Q: What does r²SCAN give for the (010) surface of γ-MgH2 (space group Pbcn)?
A: The E_vac − E_VBM is 6.3 eV.